PBE gives Fe<sub>5</sub>Pt (P4/mmm, No. 123) an average volume per atom of 12.5 Å3/atom. HSE06@PBE gives Ba<sub>3</sub>O<sub>9</sub>SrTa<sub>2</sub> (P-3m1, No. 164) (biaxially strained by -4.5% in the (0001) plane) a computed E<sub>g</sub> of 4.99 eV. PBE+D3(BJ) gives Al<sub>3</sub>As<sub>5</sub>In<sub>2</sub> (C2, No. 5) (biaxially strained by -1% in the (001) plane) a hole effective mass m<sub>h</sub>* harmonically averaged over directions of 0.149 mₑ. MACE-MPA-0 (machine-learned potential) predicts that Hg<sub>4</sub>S<sub>5</sub>Zn (I-4m2, No. 119) (remark: without LO-TO splitting) has a highest-frequency Γ mode without LO–TO splitting of 257 1/cm. rev-vdW-DF2 predicts that Ge<sub>2</sub>SSe<sub>3</sub>Sn<sub>2</sub> (Pm, No. 6) (uniaxial strain ε = -1.2% along [100]) has a lattice parameter a of 4.314 angstrom, a cell parameter along the b axis of 4.035 angstrom, a c-axis lattice parameter of 11.39 angstrom, a volumetric mass density of 5.457 g/cm³, an average distance from each atom to its closest neighbor of 2.607 angstrom and a minimum first-shell coordination distance d<sub>min</sub> of Ge of 2.438 angstrom. PBE+D3(BJ) gives HfS<sub>8</sub>W<sub>3</sub> (P-6m2, No. 187) (at the lattice parameters of W<sub>3</sub>VS<sub>8</sub>) an average DOS within approximately ±0.4 eV of the Fermi level of 0.125 states/eV per atom. LDA gives Ru3Rh (Pmm2) an average DOS within approximately ±0.2 eV of the Fermi level of 0.927 states/eV per atom. PBE predicts that NiPZr<sub>2</sub> (P2<sub>1</sub>/m, No. 11) ((001) biaxial strain, ε<sub>∥</sub> = +2.4%, ε<sub>⊥</sub> = 0) has a computed E<sub>g</sub> of 0.00 eV.